{"compound": "ZrIrCuIn", "space_group": "F-43m", "method": "DFT (PBEsol)", "remark": "without LO-TO splitting", "highest-frequency Γ mode without LO–TO splitting [cm^-1]": 189}
{"compound": "TaPt", "space_group": "P4/nmm", "system": "(100) in-plane biaxial strain of +3%", "method": "DFT (PBEsol)", "remark": "without LO-TO splitting", "highest-frequency Γ mode without LO–TO splitting [cm^-1]": 178}
{"compound": "CaLaIrCu", "space_group": "P3m1", "method": "DFT (PBEsol)", "single-crystal elastic constant C13 [GPa]": 48.64, "single-crystal elastic constant C33 [GPa]": 143.2, "single-crystal elastic constant C44 [GPa]": 24.87, "orientationally averaged unscreened plasma frequency [eV]": 3.921, "unscreened plasma energy in the basal plane [eV]": 2.684, "Drude plasma energy ħω_p along the c axis [eV]": 5.632}
{"compound": "MoNi3", "space_group": "P63/mmc", "method": "DFT (PBEsol)", "DOS near EF (about ±0.2 eV) [states/eV per atom]": 1.036, "Voigt–Reuss–Hill shear modulus [GPa]": 102.6, "E_VRH [GPa]": 271.4, "single-crystal elastic constant C11 [GPa]": 414.7, "single-crystal elastic constant C12 [GPa]": 209.5, "single-crystal elastic constant C13 [GPa]": 148.4}
{"compound": "Ti5Pt3", "space_group": "P4/mmm", "method": "DFT (r2SCAN)", "DOS near EF (about ±0.2 eV) [states/eV per atom]": 0.909}
{"compound": "NaAg2BiCl6", "space_group": "R3", "method": "GW (G₀W₀@r²SCAN)", "theoretical band gap Eg [eV]": 4.81}
{"compound": "Ag2AsOF5", "space_group": "Imm2", "method": "AM05", "heat of formation [eV/atom]": -1.34}
{"compound": "ordered TiPtSn0.75Si0.25", "space_group": "Pmm2", "method": "DFT (PBEsol)", "heat of formation [eV/atom]": -0.88}